First-principles data

Q: What does r2SCAN give for ErInTe₂ (space group R3̄m, #166) (remark: 4f moments left out)?
A: The magnetization M is 0.00 μB/atom.

Q: What does r2SCAN+rVV10 give for Na₂Tl₂SiTe₄ (space group Ibam, #72)?
A: The magnetization M is 0.00 μB/atom.